We ran optB86b-vdW on GaGe (F-43m) (remark: without LO-TO splitting) and found that its maximum zone-center phonon frequency (no LO-TO splitting) is 194 cm^-1.
When NbMo (Cmmm) (-1.5% biaxial strain in the (100) plane) is calculated with r²SCAN (remark: doubtful: differences from other cells or methods may come from unequal k-meshes, smearings or other settings; without LO-TO splitting), the maximum zone-center phonon frequency (no LO-TO splitting) is 259 cm^-1.
We ran GGA-PBEsol on ScNbSi2 (Pmn21) (remark: without LO-TO splitting) and found that its maximum zone-center phonon frequency (no LO-TO splitting) is 431 cm^-1.
We ran GGA-PBE on an ultrathin sheet of SbI3 (remark: without LO-TO splitting) and found that its maximum zone-center phonon frequency (no LO-TO splitting) is 171 cm^-1.